Calculated properties

compound  case  functional  remark  result
amorphous GeSe2  reaction Ge-Se + HCl → Ge-Cl + H-Se of one molecule with one Ge-Se bond, at one 2.35 Å bond picked as typical, with the attacked Ge bonded to 4 Se, and the leaving Se to 2 Ge at an angle of 107° to the bond  r²SCAN on r²SCAN+rVV10 geometries  barely checked against measurements; a learned potential made the glass; probably about 0.2 eV too low, to judge by coupled cluster on molecules; the highest of 2 saddles  transition-state energy (relative to the free gas and the empty glass) 1.41 eV; activation barrier (from the molecule's lowest state beside the bond) 0.84 eV
amorphous phase of Hf2Si2O5N2  reaction Hf-N + H2 → Hf-H + H-N of one molecule with one Hf-N bond, mean over 3 typical bonds  rev-vdW-DF2 on r²SCAN+rVV10 geometries  barely checked against measurements; a learned potential made the glass; probably about 0.2 eV too low, to judge by coupled cluster on molecules; the search is unsure in glasses with a metal; at some sites the attacked bond doesn't fully break; at some sites the product is barely a minimum; at some sites a higher saddle may lie on the way; at some sites it includes a lasting rearrangement of the glass  transition-state energy (relative to the free gas and the empty glass) 2.12 eV
amorphous SiO2 with 4.1 OH per nm²  etch step (*O)2SiF2 + HCl(g) + NH3(g) → (*O)SiClF2 + *OH + NH3(g) (HCl breaking the Si-O back bond, with NH3 as the proton's relay; once the site has reacted with 1 HF), at the Si that starts bonded to F at 1.57, F at 1.58, O at 1.60 and O at 1.61 Å, whose 1.61 Å bond breaks, 1.45 nm² cell  HSE06-D3(BJ)//r²SCAN+rVV10 with a ωB97M-V cluster correction  r2SCAN+rVV10 missed its lab check on barriers; a higher saddle may lie on the way; one patch of a glass that a learned potential made; one site of one small amorphous model; the saddle covers only a later part of the step; the surface is metastable, as it has a lower form  transition-state energy (relative to the separated reactants) -0.57 eV